First-principles data

monoclinic Au3 Cu1 Sr3 (C2/m) | r²SCAN | resistivity times mean free path along worst axis 29.4 ×10⁻¹⁶ Ω m²
LaIr6Ge6 (P6/mmm) | r²SCAN | reflectance (450 nm) 49 % | reflectance (550 nm) 57 % | reflectance (633 nm) 56 % | reflectance (650 nm) 56 %
tetragonal Ba2 O4 Sb1 (I4/mmm) | r²SCAN | colour CIELAB (L*) 31 | colour CIELAB (a*) 0.00 | colour CIELAB (b*) -11 | colour CIELAB (C*) 11
tetragonal Fe5 Ta4 Zn1 (P4/mmm) | r²SCAN | electrons per atom (filled shells, Ta 5d) 4.1 | band centre from the Fermi level (filled shells, Ta 5d) -2.72 eV | electrons per atom (filled shells, Fe 3d) 6.9 | band centre from the Fermi level (filled shells, Fe 3d) -2.02 eV | electrons per atom (filled shells, Zn 3d) 9.9 | band centre from the Fermi level (filled shells, Zn 3d) -7.30 eV
monoclinic Cs1 Cu1 Hf1 Se2 Te1 (P21/m) | r2SCAN+rVV10 | electrons per atom (filled shells, Cs 5p) 6.0 | band centre from the valence band top (filled shells, Cs 5p) -9.27 eV | electrons per atom (filled shells, Cu 3d) 9.8 | band centre from the valence band top (filled shells, Cu 3d) -2.31 eV | electrons per atom (filled shells, Hf 5d) 2.7 | electrons per atom (filled shells, Te 5s) 1.8
triclinic C16H16ClN3O4 (P-1) | r2SCAN+rVV10 | formation energy -0.2 eV/atom
orthorhombic F6 Mo1 Pb1 Rb1 (Imma) | r2SCAN+U | formation energy -2.8 eV/atom
triclinic At5 Co1 Gd4 (P-1) | r2SCAN+rVV10 | mean Bader basin volume (Gd) 21.0 Å³ | mean Bader basin volume (Co) 29.6 Å³ | mean Bader basin volume (At) 48.8 Å³
cubic Np1 O6 Rb2 Tb1 (Fm-3m) | r²SCAN | nearest neighbours (Np–O) 2.02 Å | nearest neighbours (Tb–O) 2.29 Å | nearest neighbours (Rb–O) 3.05 Å
monoclinic Br3 Gd5 O10 Se2 (C2/m) | r²SCAN | electron mass (along b) 2.7 m_e | electron mass (at 9° from [10−1]) 13 m_e | electron mass (at 21° from [101]) 40 m_e
Ca2IrZn3 (R-3m) | r²SCAN | mean Bader charge (Ca) 1.31 e | mean Bader charge (Ir) -1.59 e | mean Bader charge (Zn) -0.34 e
hexagonal Cu2 In3 Zr3 (P-62m) | r²SCAN | quadrupole coupling size (Cu) 13.9 MHz | highest NQR line (Cu) 6.96 MHz | field gradient Vzz (In) -9.16 ×10²¹ V/m² | field gradient's asymmetry (In) 0.03 | quadrupole coupling size (In) 171 MHz | highest NQR line (In) 28.5 MHz
Gd3GaS6 (Cmc21) | r2SCAN shifted to the HSE06 gap | refractive index at long wavelengths 2.44 | electronic permittivity 5.96 | refractive index at 589 nm 2.58 | birefringence at long wavelengths 0.053 | birefringence at 589 nm 0.063 | Abbe number 14
hexagonal Te4 V3 (P63/m) | r2SCAN+rVV10 | log moment slope with log volume 0.46 | hydrostatic bulk modulus 38.0 GPa
cubic Au1 Ga1 Mg1 Pd1 (F-43m) | r²SCAN | elastic constant (C11) 137 GPa | elastic constant (C12) 115 GPa | elastic constant (C44) 55.4 GPa
tetragonal Ag1 Ba1 P1 (I41md) | HSE06 | calculated band gap 0.8 eV
orthorhombic Al2 Gd1 Ni1 (Cmcm) | r²SCAN | electrons per atom (filled shells, Al 3p) 2.3 | band centre from the Fermi level (filled shells, Al 3p) -2.87 eV
monoclinic BaCm(PO4)2 (C2/c) | r²SCAN | formation energy with spin-orbit coupling -2.899 eV/atom | states at Fermi level with spin-orbit coupling 0.44 per eV per atom
orthorhombic Br1 F1 O1 Sn2 (Cmme) | r²SCAN | electron mass (along a) 0.33 m_e | electron mass (along c) 0.35 m_e | electron mass (along b) 0.36 m_e
Ge2P2Se6 (Pc) | r2SCAN+rVV10 | electron effective mass 0.65 m_e
monoclinic Pt1 Sb2 Sr1 (P21/m) | r2SCAN+rVV10 | states at the Fermi level 0.30 per eV per atom
orthorhombic Ni3 Pd3 Ti2 (Pmmm) | r²SCAN | reflectance (450 nm) 68 % | reflectance (550 nm) 67 % | reflectance (633 nm) 66 % | reflectance (650 nm) 66 %
Ba4ZnSn (C2/c) | r²SCAN | calculated band gap with spin-orbit coupling 0.00 eV
monoclinic Dy1 Gd1 H2 O4 (Pm) | r²SCAN | hole mass (along a) 1.2 m_e | hole mass (along b) 1.6 m_e | hole mass (normal to the ab plane) 12 m_e